DFT results

| Crystal | Space group | Case | Theory | Result |
|---|---|---|---|---|
| β-copper monochloride | - | -0.5% (0001) biaxial strain | GFN1-xTB (tight binding) | total energy per atom referenced to zero strain 0.235 meV per atom; mean in-plane normal stress in the tension-positive convention -0.363 GPa |
| NbSiCSn | P3m1 | - | GGA-PBE | heat of formation 0.52 eV/atom |
| Li2MgSi2O6 | R-3 | at 3 gigapascals | GGA-PBE | m_e* 0.45 m₀ |
| GaVGe2 | P63mc | - | GGA-PBE | average volume per atom 18.6 Å^3/atom |